{"compound": "Pnnm Zr2Se(010) on P-4m2 InGaSb2(100) [zincblende (110)]", "method": "r²SCAN+rVV10", "shortest interatomic distance across the interface [Å]": 2.73, "interface dipole [eV]": -0.86}
{"compound": "Ta(110) on HfO2(100) (polar orthorhombic hafnia structure)", "method": "r²SCAN+rVV10 with HSE06 band edges", "n-type barrier height [eV]": 1.75}
{"compound": "ZnTe (111)B [F-43m]/NiTiO3 (0001) [R-3] junction", "method": "r²SCAN+rVV10 with HSE06 band edges", "Ev(ZnTe) - Ev(NiTiO3) [eV]": 1.89, "Ec(ZnTe) - Ec(NiTiO3) [eV]": -0.24}
{"compound": "GaSb (110)/VCoSi interface", "method": "r²SCAN with HSE06 band edges", "remark": "this method failed its lab check", "n-type barrier height [eV]": 0.30, "p-type barrier height [eV]": 0.24}
{"compound": "HfN (100) [Fm-3m] on an YSb (100) [Fm-3m] substrate", "method": "r²SCAN+rVV10", "work of separation W_sep [J m-2]": 1.72, "shortest interatomic distance across the interface [Å]": 2.66, "contact potential difference V_CPD [eV]": -1.12}
{"compound": "film of ThTe (110) [Pm-3m] on BN (110) [F-43m]", "method": "r²SCAN+rVV10 with HSE06 band edges", "remark": "this method failed a lab check: a barrier's change between two metals on one substrate", "n-type barrier height [eV]": 2.46, "p-type barrier height [eV]": 3.33}
{"compound": "Ge0.90625Sn0.09375/Si0.5Ge0.5 on Ge(001)", "method": "HSE06 + spin-orbit coupling", "Ec(Si0.5Ge0.5) - Ec(Ge0.90625Sn0.09375) [eV]": -0.282, "Ev(Ge0.90625Sn0.09375) - Ev(Si0.5Ge0.5) [eV]": 0.490, "calculated band gap of Ge0.90625Sn0.09375 [eV]": 0.459, "calculated band gap of Si0.5Ge0.5 [eV]": 0.668}
{"compound": "Pd2Si (10-10) [P-62m] on an AuI (001) [P42/ncm] substrate", "method": "r²SCAN+rVV10", "remark": "this method failed a lab check: work of separation", "work of separation W_sep [J m-2]": 0.53}